abstraction Ga(C$_2$H$_5$)$_3$(g) + OH(g) → Ga(CH$_3$CH)(C$_2$H$_5$)$_2$(g) + H$_2$O(g) | collision theory for hard spheres 5 Å across (remark: not checked against measurements; no saddle was found, and the real rate may be far lower) | upper limit to log₁₀ k at 100 °C (high-pressure limit, k in cm³ molecule⁻¹ s⁻¹) -9.2 | upper limit to log₁₀ k at 200 °C (high-pressure limit, k in cm³ molecule⁻¹ s⁻¹) -9.2 | upper limit to log₁₀ k at 300 °C (high-pressure limit, k in cm³ molecule⁻¹ s⁻¹) -9.2 | upper limit to log₁₀ k at 400 °C (high-pressure limit, k in cm³ molecule⁻¹ s⁻¹) -9.1
the gas-phase oxidative addition Ru(dmbd)(CO)2 + HI → RuH(dmbd)I(CO)2, dmbd: 2,3-dimethylbutadiene | collision theory for hard spheres 5 Å across (remark: not checked against measurements; no saddle was found, and the real rate may be far lower; may be far slower at low pressure) | upper limit to log₁₀ k at 100 °C (high-pressure limit, k in cm³ molecule⁻¹ s⁻¹) -9.6 | upper limit to log₁₀ k at 200 °C (high-pressure limit, k in cm³ molecule⁻¹ s⁻¹) -9.6 | upper limit to log₁₀ k at 300 °C (high-pressure limit, k in cm³ molecule⁻¹ s⁻¹) -9.5 | upper limit to log₁₀ k at 400 °C (high-pressure limit, k in cm³ molecule⁻¹ s⁻¹) -9.5
insertion reaction AlH(CH$_3$)$_2$ + SiF$_2$ → Al(SiHF$_2$)(CH$_3$)$_2$ in the gas phase | collision theory for hard spheres 5 Å across (remark: not checked against measurements; no saddle was found, and the real rate may be far lower; may be far slower at low pressure) | upper limit to log₁₀ k at 100 °C (high-pressure limit, k in cm³ molecule⁻¹ s⁻¹) -9.4 | upper limit to log₁₀ k at 200 °C (high-pressure limit, k in cm³ molecule⁻¹ s⁻¹) -9.3 | upper limit to log₁₀ k at 300 °C (high-pressure limit, k in cm³ molecule⁻¹ s⁻¹) -9.3 | upper limit to log₁₀ k at 400 °C (high-pressure limit, k in cm³ molecule⁻¹ s⁻¹) -9.3
vapor-phase conversion of RuCl4 and SiCl3 into RuCl3 and SiCl4 by an abstraction mechanism | collision theory for hard spheres 5 Å across (remark: not checked against measurements; no saddle was found, and the real rate may be far lower; needs a change of spin, so may be far slower) | log10 of an upper bound on the rate constant in cm³ molecule⁻¹ s⁻¹ (100 °C, doublet path, high-pressure limit) -9.6 | log10 of an upper bound on the rate constant in cm³ molecule⁻¹ s⁻¹ (200 °C, doublet path, high-pressure limit) -9.6 | log10 of an upper bound on the rate constant in cm³ molecule⁻¹ s⁻¹ (300 °C, doublet path, high-pressure limit) -9.5 | log10 of an upper bound on the rate constant in cm³ molecule⁻¹ s⁻¹ (400 °C, doublet path, high-pressure limit) -9.5